Simulation summary

wz-AlN:Ca,Ti with 4.17% Ca and 4.17% Ti as percentages of all cation sites, stress-free, Al₄₄Ca₂Ti₂N₄₈ SQS supercell, one configuration, monodomain by DFT-PBEsol (remark: not checked against measurements) -> stiffness coefficient C11 346 GPa, stiffness coefficient C12 137 GPa, stiffness coefficient C13 113 GPa, stiffness coefficient C33 307 GPa, stiffness coefficient C44 102 GPa
dangling bond on an N atom bonded to two Ga and one Al, near SiO₂/polar-Al₀.₂₅Ga₀.₇₅N interfaces, distance from interface 2 1.1 Å, within Al₀.₂₅Ga₀.₇₅N, (000-1) N-face in contact with SiO₂ by DFT-HSE06 (remark: one site in one model; this method failed its lab check on Si and SiC) -> (0/-1) charge transition level above the VBM of Al₀.₂₅Ga₀.₇₅N 1.75 eV, distance below the Al₀.₂₅Ga₀.₇₅N CBM of the Fermi level at which charge states 0 and -1 have equal formation energy 1.97 eV, ε(0/-1) − E_VBM, a-SiO₂ 2.63 eV, conduction band minimum of amorphous SiO₂ minus the (0/-1) charge transition level 4.84 eV
gaseous Co(NMe2), name: (dimethylamido)cobalt by CCSD(T)//ωB97X-D3(BJ) (remark: not checked against measurements) -> E(neutral) − E(anion) at the anion's equilibrium geometry 1.31 eV
the gas-phase dissociative electron attachment e⁻ + GeCl3(OH) → GeCl2(OH) + Cl⁻ by r2SCAN-D4//ωB97X-D3(BJ) (remark: not checked against measurements) -> thermodynamic energy threshold E_thr at 0 K 0.21 eV
ferroelectric orthorhombic HfO₂, hydrogen–aluminum complex (Hᵢ–Al_Hf), lowest formation energy configuration for each q by DFT-HSE06 (remark: not checked against measurements) -> hydrostatic strain-induced shift in formation energy for charge state q = 0 at ΔV/V = -1.5% -25 meV, hydrostatic strain-induced shift in formation energy for charge state q = 0 at ΔV/V = +1.5% 9 meV, change in defect formation energy at -2% biaxial strain in the (001) plane for charge state 0 -130 meV, change in defect formation energy at +2% biaxial strain in the (001) plane for charge state 0 -4 meV, strain-induced shift in formation energy for charge state q = 0, uniaxial stress along [100], ε = -1% 51 meV, strain-induced shift in formation energy for charge state q = 0, uniaxial stress along [100], ε = +1% -65 meV
hydroxylated alpha-phase Al₂O₃ (0001) with 15.3 × 10¹⁴ bridging OH groups per cm², Ga atom (in C4H10Ga; bonded to 2 C, and to 2 O of the surface) of the adsorbed product of the step O-H* + GaEt3 → O-GaEt2* + C2H6, surface coverage 0.73 nm⁻² by HSE06 ΔSCF on r2SCAN+rVV10 geometries (remark: its lab check passed, but had no case like this; its calibration, in a metal, may not carry over; the product may have lower forms) -> Ga 2p3/2 core-electron binding energy (CEBE) from the adsorbate-free substrate's vacuum level on a scale anchored to one measured line 1120.73 eV
ZrO₂ (polar orthorhombic Pca2₁) doped with Lu on 6.25% of the cation sublattice and charge-balanced by vacancies on 1.56% of O sites, zero stress, one Zr₃₀Lu₂O₆₃ special quasirandom structure (SQS) by DFT-HSE06 (remark: not checked against measurements) -> K_VRH 205 GPa, Hill average of the shear modulus, μ_H 100 GPa
atomic Rh adlayer on Al/Rh-terminated RhAl(110), surface cell area 1.01 nm² by r2SCAN+rVV10//rev-vdW-DF2 (remark: not checked against measurements) -> adlayer formation energy per adsorbate at 1.0/nm², with bulk Rh as the reference state 1.07 eV, adlayer formation energy per adsorbate at 15.8/nm², with bulk Rh as the reference state 0.24 eV
the gas-phase abstraction BCl3 + H → BCl2 + HCl by PBE0-D3(BJ)//ωB97X-D3(BJ) -> ΔH_r(T = 298 K) 67.5 kJ/mol
Si–Si bond rupture in aqueous medium with HF₂⁻ as the etching species (silicon represented by the cluster SiH₂(OH)–SiH₂OH), 3 extra explicit H2O, [etchant] = 1 M, associative pathway by r2SCAN-D4/SMD//B3LYP-D4 (remark: this method missed its lab check; in ωB97M-V/SMD it lies below a neighboring minimum, so is no barrier from that side) -> free energy at 25 °C of the third activated complex (2 hydrogen transfers) with the separated reactants taken as zero 40.6 kJ/mol
amorphous MoO3 with 4.1 OH per nm² (a model of molybdenum's native oxide), reaction Ru(EtCp)(NC4H4) → RuC11H13N(H)* (in which the surface's O-H bond parts, with what it took from the surface in brackets; Ru(EtCp)(NC4H4) = (ethylcyclopentadienyl)(pyrrolyl)ruthenium), 1.46 nm² cell, gas at 10 Pa by transition-state theory on optB88-vdW//r2SCAN+rVV10 (remark: r2SCAN+rVV10 missed its lab check on sticking probabilities; a higher saddle may lie on the way; no saddle was found; one patch of a glass that a learned potential made) -> log10 of the forward turnover frequency in s⁻¹ at 250 °C, neglecting the reverse reaction 4.2
CH₃ adsorbate on the Al₃Sc(111) slab with mixed Al–Sc termination and a pre-existing C adlayer of 9.5 atoms/nm², surface cell area 1.16 nm² by rev-vdW-DF2 (remark: the surface itself rearranges; the layer rearranges into a lower form than its reference; an adsorbed state may be short-lived; may include a further rebuilding of the surface) -> minimum adsorbate–surface C–Al distance 2.10 Å, minimum adsorbate–surface C–Sc distance 2.58 Å, longest intra-adsorbate C-H bond length 1.11 Å
beta-Si₃N₄, silver interstitial defect (Agᵢ), total magnetization (μB): 1 for q = 0, 0 for q = -1 by HISS (remark: this method missed its lab check) -> (0/1−) defect level above the top of the valence band 5.44 eV, (0/1−) defect level below the bottom of the conduction band 1.18 eV
Si(110), with one H on each top Si atom, etch step (*Si)SiF3 + HF(g) → *SiH + SiF4(g) (HF breaking the last Si-Si back bond; once the site has reacted with 2 HF), 1.25 nm² cell by RPBE//r2SCAN+rVV10 (remark: not checked against measurements) -> binding energy of the reactant to the surface (negative if bound) -0.03 eV
HfZrO4 [Cmmm], interstitial B by DD-RSH-CAM (remark: a lower state may be missing; this method missed its lab check) -> highest stable charge state 3 e
Al₃Y [P6₃/mmc], aluminum-on-yttrium antisite (Al_Y) by DFT-r2SCAN -> Ω_rel (supercell size: 288 sites) -12.6 Å^3, shortest defect–Al distance 2.91 Å, Bader charge of the Al defect atom 0.18 e